Computed values

Na$_\text{Si}$ in pentatitanium trisilicide in P6$_{3}$/mcm, #193 was studied in optB86b-vdW on r2SCAN geometries (remark: not checked against measurements), where its heat of solution of sodium (references: bulk Na and bulk Si) equals 5.55 eV. Within PBEsol on r2SCAN geometries, amorphous Ti$_{42}$Si$_{8}$N$_{50}$ with one added Si atom (initially placed in the largest voids and relaxed, averaged over sites) (remark: not checked against measurements; a learned potential made the glass; the glass settled further at some sites) is found to have an E$_{sol}$ (ref. bulk Si) of 0.16 eV. Interstitial Mo in Ti2CN in I41/amd (an ordered alloy) was studied in PBEsol on r2SCAN geometries (remark: not checked against measurements), where its dissolution energy of Mo, referenced to bulk Mo equals 9.73 eV. Within r2SCAN+rVV10, one Ne atom in amorphous sp² network of BN (most favorable site in one cell, center to nearest glass atom 3.11 Å before insertion, shortest contact after insertion 3.11 Å for Ne–B) (remark: not checked against measurements; the glass is a bond-switching model) is found to have an insertion energy (from the gas phase, negative when bound) of -0.18 eV and a ZPE correction to the solution energy of 0.01 eV. One H2 molecule in amorphous ZrO2 (at one cell's lowest site, centred 2.45 Å from the nearest atom of the undisturbed glass, closest contact H to O 2.38 Å) was studied in r2SCAN on r2SCAN+rVV10 geometries (remark: not checked against measurements; a learned potential made the glass; for the intact gas, which may also react with the glass), where its insertion energy (from the gas phase, negative when bound) equals 0.22 eV. Within PBE0-D3(BJ) on r2SCAN+rVV10 geometries, one Kr atom in SiO$_{2}$ glass of ordinary density modelled by the bond-switching method (most favorable site in one cell, center to nearest glass atom 3.21 Å before insertion, shortest contact after insertion 3.26 Å for Kr–O) (remark: not checked against measurements; the glass is a bond-switching model) is found to have an insertion energy (from the gas phase, negative when bound) of -0.27 eV. One CO molecule in carbon-bridged OSG (SiCOH) with bridging CH$_{2}$:O = 1:3 (model Si$_{32}$C$_{16}$O$_{48}$H$_{32}$) (most favorable site in one cell, center to nearest glass atom 2.88 Å before insertion, shortest contact after insertion 2.58 Å for O–H) was studied in PBE0-D3(BJ) on r2SCAN+rVV10 geometries (remark: not checked against measurements; the glass is a bond-switching model), where its insertion energy (from the gas phase, negative when bound) equals -0.34 eV. Within r2SCAN+rVV10 on r2SCAN geometries, interstitial Rh in a-SiCN:H with 39 at.% H (charge -1, Fermi level at the gap centre, ⟨lowest-energy site⟩ averaged over the simulation cells) (remark: not checked against measurements; the glass is a bond-switching model) is found to have an E$_{sol}$ (ref. bulk Rh) of 1.66 eV and an incorporation energy relative to an isolated Rh atom of -4.13 eV.